Simulation summary

gaseous WCl4(SH), name: tetrachloro(sulfanyl)tungsten; ωB97M-V//ωB97X-D3(BJ) (remark: not checked against measurements); adiabatic ionization energy (the cation is rearranged) 8.22 eV
gaseous BH(NH2)2, name: diaminoborane; ωB97M-V//ωB97X-D3(BJ) (remark: not checked against measurements); adiabatic ionization energy 9.34 eV
gaseous NH2CH; ωB97M-V//ωB97X-D3(BJ) (remark: not checked against measurements); adiabatic ionization energy 8.23 eV
gaseous SiCl2Br, name: bromodichlorosilyl radical; B2GP-PLYP-D3(BJ)//ωB97X-D3(BJ); adiabatic ionization energy 7.74 eV
gaseous BBr2(NCMe), name: (acetonitrile)dibromoboron; ωB97M-V//ωB97X-D3(BJ) (remark: not checked against measurements); adiabatic ionization energy 6.32 eV
gaseous C2H, name: ethynyl radical; ωB97M-V//ωB97X-D3(BJ); adiabatic ionization energy 11.43 eV; adiabatic electron affinity 3.15 eV
gaseous Cp, name: cyclopentadienyl radical; B2GP-PLYP-D3(BJ)//ωB97X-D3(BJ); adiabatic ionization energy 8.18 eV; adiabatic electron affinity 1.84 eV
gaseous PF5, name: phosphorus pentafluoride; r²SCAN-D4//ωB97X-D3(BJ) (remark: not checked against measurements); adiabatic ionization energy (the cation is in loosely held pieces) 13.03 eV; adiabatic electron affinity 1.14 eV; anion vertical detachment energy 3.15 eV
gaseous LaMe, name: methyllanthanum; ωB97M-V//ωB97X-D3(BJ) (remark: not checked against measurements); adiabatic ionization energy 5.35 eV; vertical electron affinity 0.45 eV; adiabatic electron affinity 0.53 eV
gaseous SnCl(NMe2), name: chloro(dimethylamido)tin; ωB97M-V//ωB97X-D3(BJ) (remark: not checked against measurements; a structure keeps a stray imaginary mode); adiabatic ionization energy 7.85 eV
gaseous SbMe(SMe), name: (methanethiolato)(methyl)antimony; ωB97M-V//ωB97X-D3(BJ) (remark: not checked against measurements); adiabatic ionization energy 7.03 eV
gaseous PMe(OtBu), name: (tert-butoxo)(methyl)phosphorus; ωB97M-V//ωB97X-D3(BJ) (remark: not checked against measurements); adiabatic ionization energy 6.66 eV
gaseous FeBr(CO)3, name: bromotricarbonyliron; ωB97M-V//ωB97X-D3(BJ) (remark: not checked against measurements; far from the other functionals; a ground state's spin is unsure); adiabatic ionization energy 7.46 eV
gaseous NCl2Br, name: bromodichloroamine; PBE0-D3(BJ)//ωB97X-D3(BJ) (remark: not checked against measurements); adiabatic ionization energy 9.20 eV; vertical electron affinity 1.43 eV; adiabatic electron affinity (the anion is much stretched) 2.66 eV; anion vertical detachment energy (the anion is much stretched) 3.42 eV
gaseous WCl4(OEt), name: tetrachloro(ethoxo)tungsten; ωB97M-V//ωB97X-D3(BJ) (remark: not checked against measurements); adiabatic ionization energy 8.14 eV
gaseous PhCN, name: benzonitrile; r²SCAN-D4//ωB97X-D3(BJ); adiabatic ionization energy 9.37 eV